First-principles data

crystal	symmetry	theory	result	measured
Al₂SiTe	I-42d	r2SCAN+rVV10 shifted to the HSE06 gap	RI at 589 nm (polarization ⊥ c) 3.51; c-axis refractive index at 589 nm 3.50	-
SrSnAs₂O₈	P-3	r2SCAN shifted to the HSE06 gap	RI at 589 nm (polarization ⊥ c) 1.78; c-axis refractive index at 589 nm 1.80	-
VMgKBr₆	C2/c	r2SCAN+U+rVV10 shifted to the HSE06 gap	refractive index at 15° from [001] at a wavelength of 589 nm 1.85; n (E ∥ b, λ = 589 nm) 1.90; refractive index at 589 nm in a direction 16° from the a axis 1.90	-
CsNiPdF5	Imma	r2SCAN+U shifted to the HSE06 gap	RI at 589 nm (along a) 1.63; n (E ∥ b, λ = 589 nm) 1.68; c-axis refractive index at 589 nm 1.68	-
PbMgHgF6	P-31c	r2SCAN shifted to the HSE06 gap	RI at 589 nm (polarization ⊥ c) 1.68; c-axis refractive index at 589 nm 1.65	-
C10H7N3	P-1	r2SCAN+rVV10 shifted to the HSE06 gap	refractive index at 589 nm nearly normal to the ac plane 1.54; refractive index at 589 nm in a direction 9° from the a axis 1.91; refractive index at 27° from [001] at a wavelength of 589 nm 2.43	-
CuTlPO₄	C2/c	r2SCAN shifted to the HSE06 gap	refractive index at 589 nm in a direction 33° from the a axis 1.83; n (E ∥ b, λ = 589 nm) 1.97; refractive index at 37° from [001] at a wavelength of 589 nm 1.98	-
Ca₃TeSe₂	Immm	r2SCAN+rVV10 shifted to the HSE06 gap	RI at 589 nm (along a) 2.46; n (E ∥ b, λ = 589 nm) 2.45; c-axis refractive index at 589 nm 2.45	-
Ag₂HoGdO₄	P-3m1	r2SCAN shifted to the HSE06 gap	RI at 589 nm (polarization ⊥ c) 2.20; c-axis refractive index at 589 nm 2.11	-
IrLa₂K₂O₇	R-3c	r2SCAN shifted to the HSE06 gap	RI at 589 nm (polarization ⊥ c) 2.55; c-axis refractive index at 589 nm 2.34	-
Tl3CeY2S6	C2/m	r2SCAN+rVV10 shifted to the HSE06 gap	RI at 589 nm (along a) 2.44; n (E ∥ b, λ = 589 nm) 2.44; n(589 nm, E ⊥ ab) 2.49	-
NaLiSnBr4	Imma	r2SCAN+rVV10 shifted to the HSE06 gap	RI at 589 nm (along a) 2.08; n (E ∥ b, λ = 589 nm) 2.09; c-axis refractive index at 589 nm 2.10	-
WLa₂N₄	Fddd	r2SCAN shifted to the HSE06 gap	RI at 589 nm (along a) 2.68; n (E ∥ b, λ = 589 nm) 2.75; c-axis refractive index at 589 nm 2.62	-
tetragonal yttrium oxide fluoride	-	r2SCAN shifted to the HSE06 gap	RI at 589 nm (polarization ⊥ c) 1.79; c-axis refractive index at 589 nm 1.75	refractive index = 1.682 (tetragonal, at 589 nm, least principal value)
RhRb₂Te₃O₁₂	R-3m	r2SCAN shifted to the HSE06 gap	RI at 589 nm (polarization ⊥ c) 1.88; c-axis refractive index at 589 nm 1.54	-
TiLu₂O₅	Pnma	r2SCAN shifted to the HSE06 gap	RI at 589 nm (along a) 2.10; n (E ∥ b, λ = 589 nm) 2.18; c-axis refractive index at 589 nm 2.08	-